First-principles data

Formula & System & Method & Remark & Result \\
\hline
RuAl(110) (clean surface) & surface Ru atom (bonded to 6 Al and 4 Ru, and to 2 Si of the adsorbate; 0.1 Å above the adsorbate-free surface's top heavy atom) beside reacted Si2Cl6 (split into Cl3Si2 (on Ru) and 3 × Cl (on Al and Ru)), adsorbed at a surface density of 1.00 × 10¹⁴ per cm² & RPBE ΔSCF on r2SCAN+rVV10 geometries & its lab check passed, but had no case like this; its calibration, in a metal, may not carry over; other products may be lower & ruthenium 3d5/2 electron binding energy below the Fermi level after calibration against a single experimental peak 279.35 eV \\
0.25 ML O(hcp)/Ru(0001)-(2×2) & surface Ru atom (bonded to H and 9 Ru; 1.2 Å below the adsorbate-free surface's top heavy atom) beside intact adsorbed SiHMe3, adsorbed at a surface density of 0.99 × 10¹⁴ per cm² & r2SCAN ΔSCF on r2SCAN+rVV10 geometries & its lab check passed, but had no case like this; at best metastable, as a reacted form is lower & ruthenium 3d5/2 electron binding energy below the Fermi level after calibration against a single experimental peak 279.62 eV; Ru 3d5/2 BE shift from the substrate signal -0.37 eV; initial-state contribution to the substrate-referenced ruthenium 3d5/2 binding-energy shift -0.37 eV; final-state term of ΔE$_B$(Ru 3d5/2) relative to the substrate peak 0.00 eV \\
O-covered Ir(111) (0.25 ML, fcc sites, 2×2) & Ru atom (bonded to H and 10 C) of intact adsorbed Ru(EtCp)2, adsorbed at a surface density of 0.98 × 10¹⁴ per cm² & RPBE ΔSCF on r2SCAN+rVV10 geometries & its lab check passed, but had no case like this; partly dissociated, with a bond stretched by over 18%; its calibration, in a metal, may not carry over; less sure for a transition metal in a compound & ruthenium 3d5/2 electron binding energy below the Fermi level after calibration against a single experimental peak 280.66 eV \\
gaseous ruthenium tetroxide (RuO4) & Ru atom (bonded to 4 O), isolated molecule & r2SCAN ΔSCF on r2SCAN+rVV10 geometries & its lab check passed, but lacked some of these elements; its calibration, in a metal, may not carry over; functionals disagree widely; less sure for a transition metal in a compound & binding energy E$_b$ of the ruthenium 3d5/2 level with respect to the vacuum level on a scale anchored to one measured peak 295.65 eV \\
Mo(110) slab with a p(2×1) array of O adatoms in threefold-coordinated hollows (½ monolayer) & Ru atom (in C6H8Ru; bonded to 4 C, and to O and 3 Mo of the surface) of reacted (benzene)(1,3-cyclohexadiene)ruthenium (split into C6H8Ru (on Mo and O) and C6H6 (with no bond to the surface)), adsorbed at a surface density of 0.89 × 10¹⁴ per cm² & RPBE ΔSCF on r2SCAN+rVV10 geometries & its lab check passed, but had no case like this; its calibration, in a metal, may not carry over; other products may be lower; less sure for a transition metal in a compound & ruthenium 3d5/2 electron binding energy below the Fermi level after calibration against a single experimental peak 279.62 eV \\